Computed values

[r²SCAN] Au4SrBa (#71): unscreened Drude plasma frequency ħω_p = 4.37 eV, lowest principal unscreened plasma frequency = 3.39 eV, lowest plasmon energy = 7.55 eV, −ε′/ε″ (633 nm) = 0.00, total solar absorptance of an opaque surface = 50 %, fraction of daylight transmitted by a 10-nm-thick film = 39 %
[r²SCAN] MgPt2Ag (I4/mmm): unscreened Drude plasma frequency ħω_p = 6.77 eV, lowest principal unscreened plasma frequency = 5.91 eV, −ε′/ε″ (633 nm) = 0.56, total solar absorptance of an opaque surface = 33 %, fraction of daylight transmitted by a 10-nm-thick film = 31 %, width of the photon-energy range with hyperbolic dispersion = 0.00 eV
[r²SCAN] InCu3Ni2 (#191): unscreened Drude plasma frequency ħω_p = 5.23 eV, lowest principal unscreened plasma frequency = 5.18 eV, lowest plasmon energy = 12.34 eV, −ε′/ε″ (633 nm) = 0.25, total solar absorptance of an opaque surface = 36 %, fraction of daylight transmitted by a 10-nm-thick film = 29 %
[r²SCAN] GaZn3Rh4 (#139): unscreened Drude plasma frequency ħω_p = 6.70 eV, lowest plasmon energy = 15.92 eV, total solar absorptance of an opaque surface = 39 %, fraction of daylight transmitted by a 10-nm-thick film = 29 %, width of the photon-energy range with hyperbolic dispersion = 0.00 eV, absorptive part ε_2 of the interband dielectric function averaged from 800 to 2500 nm = 13
[r²SCAN] CoTa2B2 (#71): unscreened Drude plasma frequency ħω_p = 3.09 eV, lowest plasmon energy = 23.12 eV, total solar absorptance of an opaque surface = 43 %, fraction of daylight transmitted by a 10-nm-thick film = 27 %, absorptive part ε_2 of the interband dielectric function averaged from 800 to 2500 nm = 51
[r²SCAN] Pt2VGa (P4/mmm): unscreened Drude plasma frequency ħω_p = 3.29 eV, lowest principal unscreened plasma frequency = 2.53 eV, lowest plasmon energy = 12.62 eV, total solar absorptance of an opaque surface = 43 %, fraction of daylight transmitted by a 10-nm-thick film = 18 %, width of the photon-energy range with hyperbolic dispersion = 0.00 eV
[r2SCAN+rVV10] AgLa6Se5 (#12): unscreened Drude plasma frequency ħω_p = 2.21 eV, lowest principal unscreened plasma frequency = 2.01 eV, lowest plasmon energy = 11.49 eV, −ε′/ε″ (633 nm) = 0.75, total solar absorptance of an opaque surface = 49 %, fraction of daylight transmitted by a 10-nm-thick film = 73 %
[r²SCAN] Ca2Ag4Zn3Al (P-4m2): unscreened Drude plasma frequency ħω_p = 5.80 eV, lowest principal unscreened plasma frequency = 4.79 eV, lowest plasmon energy = 8.78 eV, −ε′/ε″ (633 nm) = 2.2, total solar absorptance of an opaque surface = 18 %, fraction of daylight transmitted by a 10-nm-thick film = 40 %
[r²SCAN] Zn2Mg9Sr (#141): unscreened Drude plasma frequency ħω_p = 3.34 eV, lowest principal unscreened plasma frequency = 2.96 eV, lowest plasmon energy = 10.63 eV, −ε′/ε″ (633 nm) = 1.2, total solar absorptance of an opaque surface = 21 %, fraction of daylight transmitted by a 10-nm-thick film = 19 %
[r²SCAN] CuRh2Zr3 (#65): unscreened Drude plasma frequency ħω_p = 5.06 eV, lowest principal unscreened plasma frequency = 4.14 eV, lowest plasmon energy = 11.92 eV, −ε′/ε″ (633 nm) = 0.69, total solar absorptance of an opaque surface = 38 %, fraction of daylight transmitted by a 10-nm-thick film = 41 %
[r²SCAN] Yb2Ge (#62): unscreened Drude plasma frequency ħω_p = 1.10 eV, lowest principal unscreened plasma frequency = 0.87 eV, lowest plasmon energy = 13.08 eV, total solar absorptance of an opaque surface = 54 %, fraction of daylight transmitted by a 10-nm-thick film = 25 %, width of the photon-energy range with hyperbolic dispersion = 0.00 eV
[r²SCAN] MoW5V4 (#123): unscreened Drude plasma frequency ħω_p = 6.98 eV, lowest principal unscreened plasma frequency = 6.45 eV, lowest plasmon energy = 16.18 eV, −ε′/ε″ (633 nm) = 0.02, total solar absorptance of an opaque surface = 35 %, fraction of daylight transmitted by a 10-nm-thick film = 18 %